DFT-LDA gives Ca2AuO2Cl in R-3m a computed lowest direct band-gap energy E_dir of 2.898 eV. DFT (r2SCAN) gives rhombohedral potassium hexafluoroarsenate (KAsF6) in R-3 (+3% strain applied along the [0001] axis) a lowest q = 0 optical phonon frequency ν_opt (minus sign if imaginary) of 67.54 cm⁻¹, an average ε_∞ of 1.948, a mean long-wavelength refractive index of 1.396 and a birefringence Δn (n_e − n_o) of 0.008. rVV10 gives rhombohedral HfMoS4 in R3m a single-crystal elastic constant C33 of 50.39 GPa, a single-crystal elastic constant C44 of 10.13 GPa and a ν (Hill average) of 0.283. DFT (PBEsol) predicts that trigonal ordered Sn0.25Si0.75 in P-3m1 has a volume per atom of 23 Å³/atom.